Ga<sub>2</sub>PAs in P-4m2; r²SCAN0; calculated band gap 2.67 eV [measured: GaP0.5As0.5 (alloy, F-43m): band gap = 2.05 eV]